[optB86b-vdW] Ga2Al2BAs5 (space group R3m), (11-20) surface, 7.8 Å film: VBM depth below vacuum = 5.25 eV
[hybrid DFT (HSE06)] Cd3O2Cl2 (space group P2_1/c), (001) surface, 6.0 Å film: VBM depth below vacuum = 7.47 eV
[DFT (r2SCAN)] Rb2HOCl (space group P2_1/m), (100) surface, 12.5 Å film: VBM depth below vacuum = 4.35 eV
[HISS] BaAg2SiSe2Te2 (space group Fmm2), (110) surface, 10.9 Å film: VBM depth below vacuum = 5.83 eV
[hybrid DFT (HSE06)] ordered In0.2Ga0.8As (space group Cm), (010) surface, 4.1 Å film: VBM depth below vacuum = 5.62 eV
[WC] RbMgSb (space group P4/nmm), (100) surface, 7.3 Å film: VBM depth below vacuum = 3.39 eV
[DFT (LDA)] CaHgO2 (space group P63/mmc), (11-20) surface, 5.3 Å film: VBM depth below vacuum = 4.84 eV
[DFT (r2SCAN)] Tl4InI5 (space group Immm), (010) surface, 13.7 Å film: VBM depth below vacuum = 5.17 eV
[optB88-vdW] NaBC (space group P63/mmc), (11-20) surface, 5.6 Å film: VBM depth below vacuum = 2.79 eV
[rVV10] InCrS3 (space group Cmc21), sheet, 1 layer: VBM depth below vacuum = 6.15 eV
[PBEsol+D3] SrAuP (space group P213), (001) surface, 9.8 Å film: VBM depth below vacuum = 3.43 eV
[r²SCAN+rVV10] double perovskite Y2CoMnO6, (010) surface, 11.1 Å film: VBM depth below vacuum = 5.07 eV
[hybrid DFT (HSE06)] KBiSTe (space group R3m), (11-20) surface, 4.3 Å film: VBM depth below vacuum = 4.92 eV
[hybrid DFT (HSE06)] ordered FrBr0.4I0.6 (space group C2/m), (110) surface, 5.1 Å film: VBM depth below vacuum = 6.00 eV
[DFT (r2SCAN)] α-LiAlSi2O6, (001) surface, 4.9 Å film: VBM depth below vacuum = 6.52 eV
[DFT (r2SCAN)] RbLiPdF6 (space group P312), (11-20) surface, 7.9 Å film: VBM depth below vacuum = 7.69 eV
[r²SCAN+D4] Li2O (space group P4_2/mnm), (001) surface, 9.2 Å film: VBM depth below vacuum = 5.10 eV
[N12-SX] Na2AgCl3 (space group I4/mmm), (110) surface, 11.1 Å film: VBM depth below vacuum = 6.08 eV
[HISS] Pb4CdS3Se2 (space group R3m), (11-20) surface, 8.3 Å film: VBM depth below vacuum = 5.46 eV
[N12] RaCa2Sb2 (space group P-3m1), (10-11) surface, 11.9 Å film: VBM depth below vacuum = 3.15 eV
[DFT (PBEsol)] Rb2MgCdF6 (space group Fm-3m), (110) surface, 11.9 Å film: VBM depth below vacuum = 7.00 eV
[DFT (PBEsol)] BiIn2GaS6 (space group P2_1/m), (010) surface, 5.7 Å film: VBM depth below vacuum = 5.89 eV
[DFT (r2SCAN)] K2HOCl (space group P2_1/m), (100) surface, 12.1 Å film: VBM depth below vacuum = 4.66 eV
[HISS] InGaNSb (space group Pmn2_1), (100) surface, 11.5 Å film (remark: doubtful: this k-mesh is coarse for a metal): VBM depth below vacuum = 5.09 eV